DFT results

formula  case  theory  remark  nearest-neighbour O_ads–Ir_surf distance [Å]  O-O bond length of the adsorbed species [Å]  oxygen–hydrogen bond length in the adsorbate [Å]
CO-precovered Ir(111) (7.8 CO per nm²) with adsorbed OOH  periodic surface cell of 1.03 square nanometres  rev-vdW-DF2  the layer rearranges into a higher form than its reference, and a lower one may exist; an adsorbed state may be short-lived  2.15  1.51  0.98